DFT results

Sc2Pd6B (Fm-3m, cubic); SevenNet-0 (machine-learned potential); lowest optical-branch frequency at the BZ center (negative for an imaginary mode) 56.54 cm-1